Calculated properties

Within r2SCAN, C on Si's site next to interstitial N in diamond cubic Si (space group Fd-3m) (charge 0, C1 symmetry) is found to have a mean bond length d_N–Si from the defect N to its 3 nearest Si atoms (64-atom host supercell, 1×1×1 k-mesh) of 1.768 Å, a mean bond length d_C–Si from the defect C to its 2 nearest Si atoms (64-atom host supercell, 1×1×1 k-mesh) of 1.951 Å and a total spin magnetic moment of 1 Bohr magnetons.